Calculated properties

near-interfacial V_O defect with one F atom added, a-HfO2 on a-In2O3 (2.4 Å into the a-In2O3 from interface 1) was studied in HSE06 (remark: one site in one model; shallow levels aren't counted), where its stable charge state across the a-In2O3 band gap equals 1 e.